Calculated properties

AgBiOSe [P4/nmm]
functional: HSE06
calculated minimum direct energy gap: 1.333 eV

COTe [R3m]
functional: GW (G₀W₀@HSE06)
calculated minimum direct energy gap: 6.357 eV